Calculated properties

| Formula | Symmetry | Case | experiment | Method | Remark | Formation energy [eV/atom] |
|---|---|---|---|---|---|---|
| Co2Cu | P2/m | - | - | DFT (PBEsol) | - | 0.14 |
| NaAgClBr | R3m | - | - | DFT (LDA) | doubtful: it includes the strain energy of another functional's geometry | -1.13 |
| Mn3As2 | C2/m | - | - | SevenNet-l3i5 (machine-learned potential) | - | -0.22 |
| ScGa2Al3N6 | C2/m | - | - | PET-MAD-S 1.6 (machine-learned potential) | - | -1.16 |
| ZnSe2O5 | Pbcn | - | formation enthalpy -888.3 kJ/mol, or -1.151 eV/atom (single crystal, 298.15 K, solution calorimetry) | r2SCAN+D4 | - | -1.05 |
| Pb2SSe | R-3m | - | - | r2SCAN+rVV10 | doubtful: it includes the strain energy of another functional's geometry | -0.71 |
| AlIn2GaPAs3 | Pm | - | - | DFT (PBEsol) | - | -0.28 |
| InAlAsSb | Pm | - | - | DFT (PBE) | - | -0.20 |
| Ru3PtO8 | Cmmm | - | - | TPSS | - | -0.90 |
| In6SbAs4P | Cm | - | - | DFT (PBE) | doubtful: it includes the strain energy of another functional's geometry | -0.18 |
| HfSnS2Se2 | Pm | nanosheet, layer number N = 1 | - | vdW-DF-C09 | doubtful: it includes the strain energy of another functional's geometry | -0.90 |
| YCl | R-3m | nanosheet, layer number N = 1 | - | r2SCAN+rVV10 | - | -1.71 |